Within SevenNet-0 (machine-learned potential), MgCa3Ge8O20 (Pm) is found to have an energy of mixing from CaGe2O5 and MgGe2O5 in the Pbam structure of 3.685 meV/atom.